First-principles data

Within PET-MAD-S 1.6 (machine-learned potential), AtBaH (space group P4/nmm) is found to have a shear modulus (Hill average) of 12.23 GPa, a Young's modulus (Hill average) of 30.45 GPa, an elastic constant C11 of 40.90 GPa, an elastic constant C12 of 12.86 GPa, an elastic constant C13 of 14.68 GPa and an elastic constant C33 of 21.13 GPa.
CaPd₂Sn (space group Pmmn) was studied in PET-MAD-S 1.6 (machine-learned potential), where its shear modulus (Hill average) equals 18.69 GPa, its Young's modulus (Hill average) equals 49.32 GPa, its Poisson's ratio (Hill average) equals 0.320, its longitudinal speed of sound in a polycrystal equals 3.130 km/s, its transverse speed of sound in a polycrystal equals 1.612 km/s and its elastic Debye temperature equals 193.4 K.
Within PET-OMAD-S (machine-learned potential), BaCa₄Se₂Te₃ (space group Cm) is found to have a shear modulus (Hill average) of 24.99 GPa, a Young's modulus (Hill average) of 61.89 GPa, a highest zone-centre vibration of the computed cell of 203.7 cm⁻¹, an energy of mixing from BaCa4Te5 and BaCa4Se5 in the C2/m structure of 14.15 meV/atom, a Poisson's ratio (Hill average) of 0.238 and a longitudinal speed of sound in a polycrystal of 4.008 km/s.
Within SevenNet-0 (machine-learned potential), Mg₄Ni₃O₈Zn (space group P-6m2) is found to have a shear modulus (Hill average) of 36.21 GPa, a Young's modulus (Hill average) of 98.58 GPa, a highest zone-centre vibration of the computed cell of 456.7 cm⁻¹, a Poisson's ratio (Hill average) of 0.361, a longitudinal speed of sound in a polycrystal of 6.279 km/s and a transverse speed of sound in a polycrystal of 2.926 km/s.
AlAsGa₂Te₃ (space group Cm) was studied in DFT-PBEsol, where its shear modulus (Hill average) equals 24.40 GPa, its Young's modulus (Hill average) equals 61.06 GPa, its Poisson's ratio (Hill average) equals 0.252, its longitudinal speed of sound in a polycrystal equals 3.734 km/s and its transverse speed of sound in a polycrystal equals 2.152 km/s.
Within PET-MAD-S 1.6 (machine-learned potential), CsKLiSb (space group P2₁/m) is found to have a shear modulus (Hill average) of 7.17 GPa, a Young's modulus (Hill average) of 18.28 GPa, a highest zone-centre vibration of the computed cell of 463.8 cm⁻¹, an energy of mixing from K2LiSb and Cs2LiSb in the Cmcm structure of -4.936 meV/atom, a Poisson's ratio (Hill average) of 0.275 and a longitudinal speed of sound in a polycrystal of 2.680 km/s.
AlSb (space group P63/mmc) was studied in MACE-MPA-0 (machine-learned potential), where its shear modulus (Hill average) equals 16.37 GPa, its Young's modulus (Hill average) equals 44.38 GPa, its elastic constant C11 equals 72.99 GPa, its elastic constant C12 equals 42.43 GPa, its elastic constant C13 equals 43.76 GPa and its elastic constant C33 equals 58.31 GPa. In experiments on AlSb (F-43m), the shear modulus is 33 GPa (polycrystal, 298 K). In experiments on AlSb (zincblende, F-43m), the Young's modulus is 79.4 GPa (isotropic polycrystal average).
Within MACE-MPA-0 (machine-learned potential), Mg₂O₃Zn (space group C2/c) is found to have a shear modulus (Hill average) of 93.27 GPa, a Young's modulus (Hill average) of 233.6 GPa, a Poisson's ratio (Hill average) of 0.252, a longitudinal speed of sound in a polycrystal of 7.848 km/s, a transverse speed of sound in a polycrystal of 4.517 km/s and an elastic Debye temperature of 697.7 K.